Calculated properties

Calculations on monoclinic Au2RuMoO6 (gold ruthenium molybdenum oxide) (P2_1/m) with r2SCAN+U yield a total magnetic moment per atom of 0.00 μ_B/atom.
Calculations on orthorhombic intermetallic TiCr2In (Pmma) with r²SCAN yield a total magnetic moment per atom of 0.00 μ_B/atom.
Calculations on orthorhombic Mn3FeBe2B4 (manganese iron beryllium boride) (Amm2) with r²SCAN (remark: the magnetic order is undecided) yield a total magnetic moment per atom of 0.00 μ_B/atom.
Calculations on antifluorite Li2Se with r²SCAN yield a total magnetic moment per atom of 0.00 μ_B/atom.
With r2SCAN+U, we obtain for tetragonal FeMoO4 (iron molybdenum oxide) (I4_1md) a total magnetic moment per atom of 0.00 μ_B/atom.
With r²SCAN, we obtain for BiRu2O6 (P-31m) a total magnetic moment per atom of 0.00 μ_B/atom.
Calculations on monoclinic AgZnInSe3 (silver zinc indium selenide) (Cm) with r2SCAN+rVV10 yield a total magnetic moment per atom of 0.00 μ_B/atom.
With r²SCAN, we obtain for tetragonal Ca3N2 (calcium nitride) (I4/m) a total magnetic moment per atom of 0.00 μ_B/atom.
Calculations on rhombohedral Y2(CN2)3 (R-3c) with r²SCAN yield a total magnetic moment per atom of 0.00 μ_B/atom.
Calculations on hexagonal Mg3BN3 with r²SCAN yield a total magnetic moment per atom of 0.00 μ_B/atom.
With r²SCAN, we obtain for orthorhombic Cu2RuO5 (copper ruthenium oxide) (Immm) a total magnetic moment per atom of 0.00 μ_B/atom.
With r²SCAN, we obtain for Sc2IrO5 (P1) a total magnetic moment per atom of 0.00 μ_B/atom.
Calculations on FeGa3O6 (R3m) with r2SCAN+rVV10 yield a total magnetic moment per atom of 0.00 μ_B/atom.
With r2SCAN+rVV10, we obtain for tetragonal intermetallic Co2Zn3 (I4/mmm) a total magnetic moment per atom of 0.59 μ_B/atom.
With r2SCAN+rVV10, we obtain for monoclinic CsAlTe2 (cesium aluminum telluride) (C2/c) a total magnetic moment per atom of 0.00 μ_B/atom.
With r2SCAN+rVV10, we obtain for Nb2VS9 (P21/m) a total magnetic moment per atom of 0.01 μ_B/atom.
With r2SCAN+rVV10, we obtain for orthorhombic CuTiSbS4 (Pnma) a total magnetic moment per atom of 0.00 μ_B/atom.
Calculations on tetragonal HfWO4 (hafnium tungsten oxide) (P-42_1m) with r²SCAN yield a total magnetic moment per atom of 0.00 μ_B/atom.
With r²SCAN, we obtain for tetragonal Fe3Ti2N3 (iron titanium nitride) (I4/mmm) a total magnetic moment per atom of 1.02 μ_B/atom.
Calculations on rhombohedral CoPtO3 (cobalt platinum oxide) (R-3) with r2SCAN+U yield a total magnetic moment per atom of 0.00 μ_B/atom.
With r²SCAN, we obtain for rhombohedral Na15CaIn4O9F11 (R3m) a total magnetic moment per atom of 0.00 μ_B/atom.
With r²SCAN, we obtain for cubic intermetallic La2Rh3Bi2 (I2_13) a total magnetic moment per atom of 0.00 μ_B/atom.
Calculations on tetragonal NaCuTe (sodium copper telluride) (P4/nmm) with r2SCAN+rVV10 yield a total magnetic moment per atom of 0.00 μ_B/atom.
With r²SCAN, we obtain for tetragonal Cr2Pt4Si (chromium platinum silicide) (I4/mmm) a total magnetic moment per atom of 0.00 μ_B/atom.